First-principles data

amorphous ternary oxide containing indium and zinc in a mole ratio of 5 to 1, O atom (neighbours Zn at 2.00 Å (which has 4 O), In at 2.11 Å (5 O), In at 2.19 Å (6 O), In at 2.41 Å (5 O); 3.24 Å from the defect) at an O vacancy (charge 0; the missing O was bonded to 3 In; nearest metals In at 1.7 Å, In at 1.8 Å, In at 2.1 Å, In at 3.5 Å and In at 3.8 Å), smeared by 1 eV, energy axis anchored to the peak position measured for ZnO | r²SCAN with half a core hole (remark: such values missed their lab check; a learned potential made the glass; it may ionize in a larger cell) | E_onset (O K-edge, σ = 0.25 Mb) 530.98 eV | center of gravity of the O K-edge absorption from 528 to 548 eV 538.34 eV | O K-edge NEXAFS peak position (1st of 4) 533.4 eV | O K-edge NEXAFS peak energy (2nd peak out of 4) 536.9 eV | O K-edge XANES peak position (peak 3 of 4) 539.7 eV | location of the 4th of 4 maxima in the O K-edge absorption cross-section 546.4 eV
gaseous WHEt5⁺, doublet, rearranged, cation of: pentaethylhydridotungsten | ωB97X-D3(BJ) | Hirshfeld charge q(W) 0.69 e | W Hirshfeld spin population 0.83